## Ir$_2$Rh [P4/mmm, No. 123]
HSE06 results
density of states within about 0.4 eV of the Fermi level: 0.800 states/eV per atom

## RbTeS$_2$ [P1, No. 1]
r2SCAN results
elastic Debye temperature: 142.8 K

## MgPd14In [P4/mmm], neutral In-on-Pd antisite (site 1 of 5), 32-atom cell, from the pure elements
PBEsol results
formation energy: -1.73 eV

## Pd$_4$Au$_5$, (001) film, parent-cubic {100} orientation, thickness of about 12 Å, with replacement of the outermost gold by silver
PBEsol results
density of states within about 0.2 eV of the Fermi level: 0.701 states/eV per atom